When the (001) surface of Mg4ZnO5 [Immm] (22.1 Å film) is calculated with PBEsol+D3(BJ), the surface energy σ is 3.06 J/m^2.
When Sn(Se)^{×} (next to 3 Sn) in trigonal ZrSnS2Se2 [P3m1] (24-atom cell, chemical potentials of the pure elements) is calculated with r2SCAN+D3(BJ), the ΔE_f is 2.00 eV.